With transition-state theory on r2SCAN+rVV10 (no better than guessing on published processes), we obtain for the initial uptake of (1-ethyl-1,4-cyclohexadiene)(ethylbenzene)ruthenium with no inhibitor on bare Ru(0001) versus α-cristobalite SiO2(101) with 4.9 Si-H per nm² (precursor at 10 Pa) (remark: this method missed its lab check on sticking probabilities; first steps on ideal surfaces, not a film's selectivity; the limits are for a further step that takes 1 s or no time; this approach missed its lab check on selectivity; uptake on H-terminated cristobalite is rough; uptake on Ru(0001) may be too high) a lower bound of the common logarithm of the ratio of the uptake rate on Ru(0001) to that on H-terminated cristobalite SiO₂ at 150 °C of 14.6, a lower bound of the common logarithm of the ratio of the uptake rate on Ru(0001) to that on H-terminated cristobalite SiO₂ at 250 °C of 12.7, a maximum estimated log10 of the Ru(0001) to H-terminated cristobalite uptake-rate ratio at 150 °C of 15.9 and a maximum estimated log10 of the Ru(0001) to H-terminated cristobalite uptake-rate ratio at 250 °C of 13.7.